{"compound": "near-surface diffusion of atomic H into the Rh(100) slab", "system": "surface-to-subsurface absorption (depth ≤2.15 Å) of the weakest-bound H from a 15.5 nm⁻² layer (9 per cell), most stable site to most stable site, other adatoms kept on the surface, no tunneling correction", "method": "RPBE + harmonic transition-state theory on rescaled rev-vdW-DF2 geometries and vibrations", "remark": "not checked against measurements", "log₁₀ rate constant (s⁻¹) at 200 °C": 4.6, "log₁₀ rate constant (s⁻¹) at 300 °C": 6.1, "log₁₀ rate constant (s⁻¹) at 400 °C": 7.1}
{"compound": "outdiffusion of fluorine at the ZrSi2(021) surface with Si termination", "system": "axes c < a < b, the most weakly bound atom of an adsorbed layer of 9.8 F atoms/nm² (6 per cell), with the others left on the surface, from its most stable site up to 2.58 Å deep to that on the surface", "method": "rev-vdW-DF2 + harmonic transition-state theory", "remark": "not checked against measurements; metastable, as a structure with a displaced host atom lies lower; a whole plane shifted sideways, so it may depend on the slab's size; a lower minimum on the inner side makes the barrier from there higher; the saddle leads to a state with another adatom moved", "log₁₀ rate constant (s⁻¹) at 200 °C": -1.5, "log₁₀ rate constant (s⁻¹) at 300 °C": 1.0, "log₁₀ rate constant (s⁻¹) at 400 °C": 2.8}
{"compound": "inward diffusion of C at the Ru(10-11) surface", "system": "1.5 C atoms/nm², from its most stable site on the surface to that up to 2.15 Å deep", "method": "BEEF-vdW + harmonic transition-state theory on rescaled rev-vdW-DF2 geometries and vibrations", "remark": "the same calculation in rev-vdW-DF2 missed its lab check", "log₁₀ rate constant (s⁻¹) at 200 °C": -3.7, "log₁₀ rate constant (s⁻¹) at 300 °C": -0.8, "log₁₀ rate constant (s⁻¹) at 400 °C": 1.3}
{"compound": "amorphous SiC:H with a hydrogen content of 42 at.% (simulation cell Si40C44H60)", "system": "reaction Si-H + HBr → Si-Br + H2 of one molecule with one Si-H bond, cleavage of one 1.49 Å bond chosen for a low-lying transition state, between an attacked Si bonded to 1 H and 3 C and a leaving H bonded to 1 Si", "method": "transition-state theory on r2SCAN+rVV10", "remark": "not checked against measurements; the glass is a bond-switching model; may be several orders of magnitude too high; no tunnelling or back reaction", "log10 of the reaction rate constant k in s⁻¹ at 25 °C, starting from the molecular precursor state beside the bond": 2.6, "log10 of the reaction rate per bond in s⁻¹ at 25 °C, in equilibrium with the gas at 1 bar": -5.1}
{"compound": "outdiffusion of boron at the PtSi(011) surface with Si termination", "system": "cell axes b < a < c, 1.3 B per nm², starting at the favoured site 2.37–4.73 Å deep and ending at the favoured site ≤ 2.37 Å deep", "method": "RPBE + harmonic transition-state theory on rescaled rev-vdW-DF2 geometries and vibrations", "remark": "not checked against measurements; a host atom moved far off its site", "log₁₀ rate constant (s⁻¹) at 200 °C": 2.8, "log₁₀ rate constant (s⁻¹) at 300 °C": 4.6, "log₁₀ rate constant (s⁻¹) at 400 °C": 5.9}
{"compound": "outward diffusion of N at the Cu(110) surface", "system": "1.8 N atoms/nm², from its most stable site 2.15 to 4.3 Å deep to that up to 2.15 Å deep", "method": "RPBE + harmonic transition-state theory on rescaled rev-vdW-DF2 geometries and vibrations", "remark": "the same calculation in rev-vdW-DF2 missed its lab check; a whole plane shifted sideways, so it may depend on the slab's size", "log₁₀ rate constant (s⁻¹) at 200 °C": 6.1, "log₁₀ rate constant (s⁻¹) at 300 °C": 7.4, "log₁₀ rate constant (s⁻¹) at 400 °C": 8.2}
{"compound": "subsurface H migration toward the (111) surface of Pt", "system": "H adlayer at 10.6 atoms nm⁻², 5 per cell, its weakest-bound atom from the most stable site 2.15–4.3 Å deep to the most stable site no deeper than 2.15 Å, other adatoms left on the surface, no tunneling", "method": "r2SCAN+rVV10 + harmonic transition-state theory on rescaled rev-vdW-DF2 geometries and vibrations", "remark": "not checked against measurements", "log₁₀ rate constant (s⁻¹) at 200 °C": 12.2, "log₁₀ rate constant (s⁻¹) at 300 °C": 12.4, "log₁₀ rate constant (s⁻¹) at 400 °C": 12.5}
{"compound": "inward diffusion of F at the Co/Si-terminated CoSi2(110) surface", "system": "the most weakly bound atom of an adsorbed layer of 9.9 F atoms/nm² (8 per cell), with the others left on the surface, from its most stable site up to 2.15 Å deep to that 2.15 to 4.3 Å deep", "method": "rev-vdW-DF2 + harmonic transition-state theory", "remark": "not checked against measurements; the shallow and deep sites lie at nearly one depth; the layer reconstructs the surface, and other reconstructions may be lower", "log₁₀ rate constant (s⁻¹) at 200 °C": 7.0, "log₁₀ rate constant (s⁻¹) at 300 °C": 8.0, "log₁₀ rate constant (s⁻¹) at 400 °C": 8.7}
{"compound": "B penetration into MnP-type RhSi through its Si-terminated (011) surface", "system": "axes b < a < c, 1.3 B atoms/nm², from its most stable site on the surface to that up to 2.15 Å deep", "method": "r2SCAN+rVV10 + harmonic transition-state theory on rescaled rev-vdW-DF2 geometries and vibrations", "remark": "not checked against measurements", "log₁₀ rate constant (s⁻¹) at 200 °C": 4.8, "log₁₀ rate constant (s⁻¹) at 300 °C": 6.2, "log₁₀ rate constant (s⁻¹) at 400 °C": 7.1}
{"compound": "carbon-bridged OSG (SiCOH) with bridging CH2:O = 1:3 (model Si32C16O48H32)", "system": "reaction Si-O + H2S → Si-SH + H-O of one molecule with one Si-O bond, for one representative 1.62 Å Si–O bond, attacked Si coordinated by 3 O and 1 C, leaving O by 2 Si, Si–O–Si angle 133°", "method": "transition-state theory on r2SCAN+rVV10", "remark": "not checked against measurements; the glass is a bond-switching model; may be several orders of magnitude too high; the attacked bond doesn't fully break; no tunnelling or back reaction", "log10 of the reaction rate constant k in s⁻¹ at 25 °C, starting from the molecular precursor state beside the bond": -37.7, "log10 of the reaction rate per bond in s⁻¹ at 25 °C, in equilibrium with the gas at 1 bar": -37.7}
{"compound": "outdiffusion of oxygen at the ScSi(010) surface with Sc termination", "system": "axis convention c < a < b, Γ_O = 10.3 nm⁻² (6 atoms per cell), only the most weakly bound adatom moves, most stable site 2.15–4.3 Å deep → most stable site 0–2.15 Å deep", "method": "BEEF-vdW + harmonic transition-state theory on rescaled rev-vdW-DF2 geometries and vibrations", "remark": "not checked against measurements; a whole plane shifted sideways, so it may depend on the slab's size; the saddle leads to a state with a displaced host atom", "log₁₀ rate constant (s⁻¹) at 200 °C": 5.3, "log₁₀ rate constant (s⁻¹) at 300 °C": 6.6, "log₁₀ rate constant (s⁻¹) at 400 °C": 7.5}
{"compound": "outward diffusion of H at the Si/Ti-terminated TiSi(210) surface", "system": "axes b < c < a, the most weakly bound atom of an adsorbed layer of 10.3 H atoms/nm² (10 per cell), with the others left on the surface, from its most stable site 2.15 to 4.3 Å deep to that up to 2.15 Å deep, no tunneling", "method": "r2SCAN+rVV10 + harmonic transition-state theory on rescaled rev-vdW-DF2 geometries and vibrations", "remark": "not checked against measurements; the saddle leads to a state with another adatom moved", "log₁₀ rate constant (s⁻¹) at 200 °C": 4.6, "log₁₀ rate constant (s⁻¹) at 300 °C": 6.1, "log₁₀ rate constant (s⁻¹) at 400 °C": 7.1}
{"compound": "F diffusion in Mo toward the stepped (321) surface", "system": "initial state: most stable site 2.15–4.3 Å deep, final state: most stable subsurface site down to 2.15 Å, moving atom: the most weakly adsorbed of 6 F per cell (10.8 nm⁻²), others remain adsorbed", "method": "RPBE + harmonic transition-state theory on rescaled rev-vdW-DF2 geometries and vibrations", "remark": "not checked against measurements", "log₁₀ rate constant (s⁻¹) at 200 °C": 10.6, "log₁₀ rate constant (s⁻¹) at 300 °C": 11.1, "log₁₀ rate constant (s⁻¹) at 400 °C": 11.4}
{"compound": "inward diffusion of O at the Mo/Si-terminated tetragonal MoSi2(110) surface", "system": "O overlayer of areal density 9.3 nm⁻² (5 atoms per cell), most weakly held atom penetrating from its optimal site on the surface to its optimal site no more than 2.15 Å beneath it, remainder left adsorbed", "method": "r2SCAN+rVV10 + harmonic transition-state theory on rescaled rev-vdW-DF2 geometries and vibrations", "remark": "not checked against measurements; a whole plane shifted sideways, so it may depend on the slab's size; the highest saddle may be that of a move along the surface; the saddle leads to a state with a displaced host atom; the saddle leads to a state with another adatom moved", "log₁₀ rate constant (s⁻¹) at 200 °C": 1.2, "log₁₀ rate constant (s⁻¹) at 300 °C": 3.3, "log₁₀ rate constant (s⁻¹) at 400 °C": 4.7}
{"compound": "Al2SiO5 (amorphous)", "system": "reaction Si-O + H2 → Si-H + H-O of one molecule with one Si-O bond, one reaction site chosen for a low transition state: 1.57 Å bond, attacked Si 4-fold coordinated by O, leaving O linked to 1 Si and 1 Al at 121° from the bond", "method": "transition-state theory on r2SCAN+rVV10", "remark": "not checked against measurements; a learned potential made the glass; other bonds change too; may be several orders of magnitude too high; the search is unsure in glasses with a metal; the attacked bond doesn't fully break; no tunnelling or back reaction", "log10 of the reaction rate constant k in s⁻¹ at 25 °C, starting from the molecular precursor state beside the bond": -14.0, "log10 of the reaction rate per bond in s⁻¹ at 25 °C, in equilibrium with the gas at 1 bar": -23.2}
{"compound": "near-surface diffusion of atomic F into the Nb(110) slab", "system": "fluorine at 1.6 atoms per nm², moving from its lowest energy minimum at depths up to 2.15 Å to its lowest at depths of 2.15 to 4.3 Å", "method": "RPBE + harmonic transition-state theory on rescaled rev-vdW-DF2 geometries and vibrations", "remark": "not checked against measurements; a lower minimum on the outer side makes the barrier from there higher; almost no barrier, so only a formal rate", "log₁₀ rate constant (s⁻¹) at 200 °C": 12.7, "log₁₀ rate constant (s⁻¹) at 300 °C": 12.7, "log₁₀ rate constant (s⁻¹) at 400 °C": 12.7}